DFT results

α-Al2O3 [R-3c], Pd on Al's site, net spin 2 μB at charge -1 and 1 μB at charge -2
functional: DFT-r2SCAN
remark: such values missed their lab check
emission bandwidth at 0 K for hole capture by a center of charge -2: 0.65 eV